Computed values

Calculations on PbHfSe3 (P-1) with HSE06 yield a lowest optical-branch frequency at the BZ center (negative for an imaginary mode) of 25.21 cm⁻¹.
Calculations on PdSi2 (Fm-3m) (on the lattice of NiSi2) with vdW-DF-C09 yield a lowest optical-branch frequency at the BZ center (negative for an imaginary mode) of 349.2 cm⁻¹.
With HSE06+D3(BJ), we obtain for Th$_3$Te$_3$H$_3$IBr$_2$ (Cm, No. 8) a lowest optical-branch frequency at the BZ center (negative for an imaginary mode) of 56.95 cm⁻¹.
Calculations on Zr$_3$RuCd$_2$ (P4/mmm, No. 123) (with the lattice vectors of Ti$_3$RuCd$_2$) with PET-OMat-S (machine-learned potential) yield a lowest optical-branch frequency at the BZ center (negative for an imaginary mode) of 80.60 cm⁻¹.
Calculations on NiCu$_2$In$_4$ (R$\bar{3}$m, No. 166) ((0001) biaxial strain, ε$_∥$ = +3%, ε$_⊥$ = 0) with PET-MAD-S 1.6 (machine-learned potential) yield a lowest optical-branch frequency at the BZ center (negative for an imaginary mode) of 61.11 cm⁻¹.
Calculations on Ti6Nb4CoPd (I4/mmm) (+0.5% biaxial strain in the (110) plane) with PBEsol yield a lowest optical-branch frequency at the BZ center (negative for an imaginary mode) of 73.12 cm⁻¹.
Calculations on SrZn$_2$SiAs (I4mm, No. 107) with PET-OMAD-S (machine-learned potential) yield a lowest optical-branch frequency at the BZ center (negative for an imaginary mode) of 67.93 cm⁻¹.
Calculations on ordered AlP$_{0.5}$Sb$_{0.5}$ (R3m, No. 160) (under an applied pressure of 3 GPa) with r²SCAN yield a lowest optical-branch frequency at the BZ center (negative for an imaginary mode) of 74.89 cm⁻¹, an average κ$_L$ at 300 K of 42.07 W/(m K), a lattice thermal conductivity perpendicular to the c axis at 300 K of 46.38 W/(m K), a κ$_{ph}$ ∥ c at 300 K of 33.47 W/(m K) and an orientation-averaged phonon thermal conductivity at 300 K for isotopically pure material of 43.12 W/(m K).
Calculations on PbSi$_3$ (P$\bar{6}$m2, No. 187) with HSE06 yield a lowest optical-branch frequency at the BZ center (negative for an imaginary mode) of 36.26 cm⁻¹.
With r²SCAN, we obtain for V$_8$Au (I4/mmm, No. 139) (+2% (001) biaxial strain) a lowest optical-branch frequency at the BZ center (negative for an imaginary mode) of 106.2 cm⁻¹.
Calculations on Sr2CoZnO2Se2 (P3m1) (-1.5% uniaxial strain along [11-20]) with r²SCAN (remark: not the ground state) yield a lowest optical-branch frequency at the BZ center (negative for an imaginary mode) of 57.09 cm⁻¹.
Calculations on MgCu$_2$Se$_2$ (P$\bar{3}$m1, No. 164) with PBEsol yield a lowest optical-branch frequency at the BZ center (negative for an imaginary mode) of 88.12 cm⁻¹.
With r²SCAN, we obtain for lead thiosilicate (Pb$_2$SiS$_4$) (Ama2, No. 40) a lowest optical-branch frequency at the BZ center (negative for an imaginary mode) of 26.06 cm⁻¹.
With r²SCAN, we obtain for Fr$_2$BaCl$_4$ (I4/mmm, No. 139) a lowest optical-branch frequency at the BZ center (negative for an imaginary mode) of -31.93 cm⁻¹, a mean electronic dielectric constant ε$_∞$ of 2.360, an isotropically averaged refractive index n(λ → ∞) of 1.536 and a double refraction (n$_e$ − n$_o$) of 0.023.
Calculations on Mg$_2$ScAu (F$\bar{4}$3m, No. 216) with HSE06 yield a lowest optical-branch frequency at the BZ center (negative for an imaginary mode) of 108.8 cm⁻¹.
With HSE06, we obtain for Tl$_3$SO$_4$F (P$\bar{4}$3m, No. 215) (with the lattice vectors of Cs$_3$SO$_4$F) a lowest optical-branch frequency at the BZ center (negative for an imaginary mode) of -99.99 cm⁻¹.
With PBEsol, we obtain for BeNaAgSiSe4 (I-4) (-0.8% uniaxial strain along [110]) a lowest optical-branch frequency at the BZ center (negative for an imaginary mode) of 36.04 cm⁻¹, a mean electronic dielectric constant ε$_∞$ of 6.931 and an isotropically averaged refractive index n(λ → ∞) of 2.633.
With HISS, we obtain for NiAs-type SnCu (P63/mmc) (+2% biaxial strain in the (0001) plane) a lowest optical-branch frequency at the BZ center (negative for an imaginary mode) of 90.05 cm⁻¹.
With PBEsol, we obtain for Ba2LaRuO6 (R-3) (-1.5% biaxial strain in the (0001) plane) (remark: not the ground state) a lowest optical-branch frequency at the BZ center (negative for an imaginary mode) of -50.67 cm⁻¹.
Calculations on Mg$_4$Cd$_2$TeSe$_5$ (P1, No. 1) (+2% [001] uniaxial strain, lateral dimensions fixed) with r²SCAN yield a lowest optical-branch frequency at the BZ center (negative for an imaginary mode) of 44.32 cm⁻¹.
Calculations on YPb$_2$BiO$_6$ (C2/m, No. 12) with r²SCAN yield a lowest optical-branch frequency at the BZ center (negative for an imaginary mode) of -46.63 cm⁻¹, a mean electronic dielectric constant ε$_∞$ of 5.642 and an isotropically averaged refractive index n(λ → ∞) of 2.375.
With PBEsol, we obtain for PbSnSeS (Pmm2, No. 25) (+1% (100) biaxial strain) a lowest optical-branch frequency at the BZ center (negative for an imaginary mode) of -97.65 cm⁻¹.
Calculations on CaGeC (P4/nmm, No. 129) with PBEsol yield a lowest optical-branch frequency at the BZ center (negative for an imaginary mode) of 78.73 cm⁻¹, an e-ph resistivity at 300 K (I ∥ ab) of 33.88 uOhm cm, a phonon resistivity ρ$_{ph}$ parallel to c at T = 300 K of 28.13 uOhm cm, a λ$_e$-ph of 0.238 and an average distance an electron travels between collisions at 300 K of 8.981 nm.
Calculations on FeIrRhGe (F$\bar{4}$3m, No. 216) with r²SCAN (remark: doubtful) yield a lowest optical-branch frequency at the BZ center (negative for an imaginary mode) of -62.93 cm⁻¹.